DFT results

amorphous InGaZnO4, O atom (bonded to 1 In and 2 Ga; 2.97 Å from the defect) (the higher in shift of 2 such) at an O vacancy holding one H (charge +1; as H on metal; the missing O was bonded to 2 In and 1 Ga; nearest metals Ga at 1.8 Å, In at 2.2 Å, In at 3.0 Å, Ga at 3.7 Å and Ga at 3.7 Å)
functional: r2SCAN
remark: not checked against measurements; a learned potential made the glass; without the cell's charged background, about 0.2 eV higher per unit of positive charge; with the core hole its sign may differ
ΔEB(O 1s, initial state) with respect to the pristine-film O average: 0.14 eV
O 1s binding energy shift without final-state effects, relative to the same atom in the absence of the defect: 0.14 eV